First-principles data

Compound  Symmetry  Theory  Cell volume per atom [Å3/atom]
Ag₃₁N₁₆S₈O₁₆I  P1, no. 1  r2SCANh  15.2